Simulation summary

PBEsol on HSE06 geometries run on cubic Y2O3, interstitial O complexed with interstitial O (O(i)–O(i)), charge -1, spin 1/2, about C1 symmetry, nucleus: O with 1 O at 1.46 Å and 3 Y at 2.29 to 2.40 Å, part of the defect, 4.46 Å from the atom with the most spin (remark: this charge is never the stable one) finished: isotropic ¹⁷O hyperfine constant A_iso = -1.34 MHz, A_dip(¹⁷O) (A∥ = A_iso + 2A_dip) = -1.39 MHz, ¹⁷O NQCC = -17.6 MHz, net spin within the atom's Voronoi cell = 0.008 electrons